Task: estimate the r2SCAN result for neutral H at an interstitial site (Hᵢ) in Ga₄Al₄P₇As (P1, No. 1) (relative to the pure elements, supercell of 32 atoms).
Answer: formation energy 2.02 eV

Q: What does HSE06 give for a neutral vacancy on the Mo sublattice (V_Mo) (14-fold site) in ZrTa₅Mo₆ (C2/m, No. 12) (relative to the pure elements, supercell of 24 atoms) (remark: doubtful: it includes the strain energy of another functional's geometry)?
A: The formation energy is 2.95 eV.

Task: estimate the r2SCAN result for a neutral vacancy on the Te sublattice (V_Te) (site 3 of 4) in Ge₈S₃SeTe₄ (P1, No. 1) (relative to the pure elements, supercell of 32 atoms) (remark: doubtful: it includes the strain energy of another functional's geometry).
Answer: formation energy 1.50 eV

Q: What does vdW-DF3-opt2 give for a neutral vacancy on the As sublattice (V_As) in YAsTe (P4/nmm, No. 129) (relative to the pure elements, supercell of 48 atoms) (remark: doubtful: it includes the strain energy of another functional's geometry)?
A: The formation energy is 1.33 eV.

Task: estimate the HSE06 result for a neutral vacancy on the O sublattice (V_O) (site 2 of 7) in Mg₂CdZn₄O₇ (R3m, No. 160) (relative to the pure elements, supercell of 42 atoms).
Answer: formation energy 4.08 eV

Q: What does HSE06 give for a neutral Mg vacancy (2-fold site) in Mg7Au2In (I4/mmm) (50-atom cell, from the pure elements) (remark: doubtful: it includes the strain energy of another functional's geometry)?
A: The formation energy is 1.09 eV.

Task: estimate the PBEsol result for a neutral Y self-interstitial (Yᵢ) in LaYPS (R3m, No. 160) (relative to the pure elements, supercell of 52 atoms).
Answer: formation energy 4.48 eV

Task: estimate the r2SCAN+SOC result for neutral C at an interstitial site (Cᵢ) in LaIrCoP₂ (I4̄m2, No. 119) (relative to the pure elements, supercell of 25 atoms) (remark: doubtful: it includes the strain energy of another functional's geometry).
Answer: formation energy 0.44 eV